Si at the (11-24)[1-100] symmetric tilt grain boundary in hcp Ru, most stable interstitial site, one solute atom per 0.65 nm²
functional: r²SCAN
remark: this method missed its lab check
segregation energy from a substitutional site in bulk Ru (negative if bound): -1.17 eV